* bare Ir(111) surface, surface Ir atom (bonded to 9 Ir, and to O of the adsorbate; 0.1 Å above the adsorbate-free surface's top heavy atom) beside reacted MoOCl4 (split into Cl3MoO (on Ir) and Cl (on Ir)), coverage 0.98 per nm²: r²SCAN on r²SCAN+rVV10 geometries (remark: other products may be lower) Ir Bader charge (ground state) 0.14 e, final-state partial charge on Ir from Bader analysis, including the charge of the core hole -0.02 e
* Cu_Ir defect 2.3 Å beneath the Al/Ir-terminated (110) surface of IrAl: BEEF-vdW on rescaled rev-vdW-DF2 geometries (remark: the same calculation in rev-vdW-DF2 missed its lab check on pure metals) substitution energy of Cu for Ir relative to bulk Cu and bulk Ir 1.16 eV, segregation energy relative to the equivalent site 4.4 Å below the surface (negative if this site is favored) -0.39 eV
* a-In–Ga–Zn–O with cation ratio In:Ga:Zn = 1:3:6, Ga atom (neighbours O at 1.90, 1.93, 1.97, 2.00 and 2.13 Å; H at 1.78 Å; nearest metal Ga at 2.75 Å; 1.78 Å from the defect) at interstitial H (charge 0; as H on metal; nearest metals Ga at 1.8 Å, Ga at 2.5 Å, Zn at 2.7 Å, Zn at 3.1 Å and Zn at 3.3 Å): LAK on r²SCAN geometries (remark: a learned potential made the glass; the isotropic part lacks core polarization; this form is never the stable one in HSE06) a_iso for ⁶⁹Ga -291 MHz, principal hyperfine parameter A_ii(⁶⁹Ga), smallest by absolute value -261 MHz, principal ⁶⁹Ga hyperfine coupling constant of intermediate magnitude -303 MHz, ⁶⁹Ga HFC tensor principal value of greatest magnitude -308 MHz
* B4 zinc oxide, Cr on the Zn site, charge +2, spin 1, about C3v symmetry, nucleus: Cr with 4 O at 1.78 to 1.79 Å, part of the defect and with the most spin: r²SCAN on HSE06 geometries (remark: transition-metal guests' couplings missed their lab check; the orbital term is left out, and may be large; in a test radical the isotropic part was over 25% off the all-electron value) anisotropic hyperfine constant b of ⁵³Cr (A∥ = a + 2b) -1.40 MHz
* Ge DB backed by three Ge atoms near the Ge(001)/GeO2 interface, interface model 2, 0.0 Å into the Ge from interface 2: TASK (remark: one site in one model; the same calculation in HSE06 failed its lab check on Si and SiC) effective correlation energy U (negative for negative-U behavior), charge state 0 0.56 eV
* borophosphosilicate glass with a 3:2:14 molar ratio of boron to phosphorus to silicon (model composition Si28B6P4O75), one H2O molecule, at one cell's bottleneck, in a ring of 7 Si, 1 B, 3 P and 11 O atoms, centred 2.12 Å from the nearest atom of the undisturbed glass, closest contact H to O 1.80 Å: transition-state theory on r²SCAN+rVV10 (remark: not checked against measurements; the glass is a bond-switching model; may hold only below about 10^2 Pa; uncertain by an order of magnitude or more; a real film may be far more permeable) log10 permeability coefficient (mol m⁻¹ s⁻¹ Pa⁻¹) for that cell at 25 °C, dilute gas -14.4
* Rh_3/α-MoO3(010) (clean surface), lowest form found, unreacted with the surface: rev-vdW-DF2 (remark: the same calculation in r2SCAN+rVV10 missed its lab check) average adatom–adatom binding energy per atom of the cluster, isolated-adatom reference (positive = attractive) 0.36 eV, energy per metal atom referenced to the bulk phase of the metal 1.99 eV, cohesive energy per atom of the adsorbed cluster, including its bonding to the surface, vs. free atoms (positive = bound) 4.12 eV
* gas-phase reaction SiMe3(vinyl) → SiMe3 + vinyl: CCSD(T)//PBE0-D3(BJ) (remark: not checked against measurements) bond dissociation enthalpy at 298 K 418.2 kJ mol⁻¹
* non-crystalline HfO2 with 6.7 surface OH groups per square nanometer, reaction O-H* + Hf(NMe2)4 → O-Hf(NMe2)3* + HNMe2 (Hf(NMe2)4 = tetrakis(dimethylamido)hafnium) at a full inhibitor layer of butylphosphonic acid (bound by BuPO3H2 + OH* → PC4H10O3* + H2O; 3.3 per nm²), less one molecule per cell,, 1.19 nm² cell: r²SCAN+rVV10 (remark: one patch of a glass that a learned potential made) Bader net atomic charge of the reacting O at the saddle point -1.24 e, Bader net atomic charge of the reacting H at the saddle point 0.56 e, Bader net atomic charge of the reacting Hf at the saddle point 2.48 e, Bader net atomic charge of the reacting N at the saddle point -1.24 e
* gas-phase reaction Al(CH3CH(CH2)CH3)2(CH3O) → Al(CH3CH(CH2)CH3)2 + CH3O: a collision-limit estimate on ωB97M(2)//PBE0-D3(BJ) with Lindemann falloff (remark: not checked against measurements) log10 of the upper limit to the rate constant in s⁻¹ at 300 °C in 100 Pa of N2 -25.7
* polar Pca2₁ phase of Hf0.5Zr0.5O2 with 12.5 cat.% Y and 12.5 cat.% Nb, stress-free, one quasi-random Hf12Zr12Y4Nb4O64 cell, single domain, axis 1 the long one and 3 along the polarization as counted from fluorite: DFT-LDA (remark: not checked against measurements) elastic constant C11 381 GPa, elastic constant C22 385 GPa, elastic constant C33 360 GPa, elastic constant C23 130 GPa, elastic constant C13 121 GPa, elastic constant C12 156 GPa
* substitution of Si by Cl at the coincidence interface formed by the Si-terminated (111) surface of CoSi2 and the N-terminated (0001) surface of WC-type TaN, one solute atom per 0.86 nm², matched at 7:12 surface cells, rotated by 10.9°, TaN strained by -2.2% and -2.2%: RPBE (remark: the same calculation in r2SCAN missed its lab check; an idealized interface, with no sites tried inside the TaN; a lower structure may exist; the clean interface may be only metastable; the conductor would break within itself first; the fracture surfaces are metastable) Rice-Wang change in work of separation per solute atom, solute on the CoSi2 fracture surface (negative if embrittling) -2.20 eV